Computed values

Compound & Symmetry & Case & Theory & Remark & Result & experiment \\
\hline
Pt₄SeS₃O₁₆ & Imm2, no. 44 & - & PBEsol & doubtful: the cell isn't fully relaxed & energy of formation -0.65 eV per atom & - \\
strontium arsenide & P3̄m1, no. 164 & - & r2SCAN & doubtful: it relaxed to a cell whose proportions differ from the given one's by over 8%; without LO-TO splitting & top optical phonon 167 cm⁻¹ & - \\
Nb₆Ru₇ (101̄1) & R3̄m, no. 166 & 8.7-Å-thick slab & r²SCAN+SOC & doubtful: it includes the strain energy of another functional's geometry & surface energy 2.58 J/m² & - \\
zinc molybdate & C2/m, no. 12 & neutral interstitial Kr atom, 24-atom supercell & rev-vdW-DF2 & - & calculated widest gap near the Fermi level 3.307 eV; calculated gap between filled and empty levels 3.307 eV & undoped ZnMoO4 (wolframite, P2/c): band gap 3.22 eV \\
D022 NbAl3 & I4/mmm & - & optPBE-vdW & - & density of states within about 0.4 eV of the Fermi level 0.184 states/eV per atom & - \\
ScMnFe2C & P4/mmm & - & HSEsol & - & density of states within about 0.4 eV of the Fermi level 0.359 states/eV per atom; spin polarisation near the Fermi level -15.73 %; largest spin moment on one atom 3.107 μB & - \\
MnNi₃S₄ & P4̄3m, no. 215 & S-site As, 1 out of 16 & r2SCAN & - & lattice constant a 5.121 Å; mean distance from the doped site to its 4 nearest neighbours 2.302 Å; change in volume per atom 0.792 % & - \\
RbAg3Br6 & P1 & Cl substituting for Br (site 2 of 6), 5.56% Cl & HISS & doubtful: the cells may differ in a second way, such as a distortion that only some of them made, so their differences needn't come from the stated change & calculated widest gap near the Fermi level 2.865 eV; calculated gap between filled and empty levels 0.628 eV & - \\
FeMn₂S₄ & Cm, no. 8 & neutral missing Mn atom (4-fold site), 28-atom supercell & PBEsol & - & density of states within about 0.4 eV of the Fermi level 0.656 states/eV per atom; spin polarisation near the Fermi level 39.15 %; net spin moment of the cell 2.886 μB; largest spin moment on one atom 3.530 μB & - \\
tialite (aluminum titanate) & - & Al-site Ni, 1 out of 12 & r2SCAN & - & net spin moment of the cell 3 μB; largest spin moment on one atom 2.005 μB & - \\
Ba6CaMg & I4/mmm & - & HSE06 & - & calculated band gap 0.00 eV & - \\
HfTi₂Si₂ & P4/mbm, no. 127 & - & HSE12s & - & density of states within about 0.2 eV of the Fermi level 0.590 states/eV per atom & - \\
CsNaHgF₆ (112̄0) & P312, no. 149 & 11.8-Å-thick slab & HSE06 & doubtful: this k-mesh is coarse for a metal & electron affinity 7.91 eV & - \\
VPtGa & I4mm, no. 107 & - & HSE06 & - & density of states within about 0.2 eV of the Fermi level 0.535 states/eV per atom; mean Fermi velocity 3.009 10⁵ m/s & - \\
Ba₂CaS₃ (100) & Immm, no. 71 & 6.4-Å-thick slab & PET-MAD-S 1.6 (machine-learned potential) & - & surface energy 0.88 J/m² & - \\
Ba₃CaRh₂O₉ & P3̄m1, no. 164 & O-site F (next to 1 Rh), 1 out of 18 & r2SCAN & - & substitution energy -2.18 eV & - \\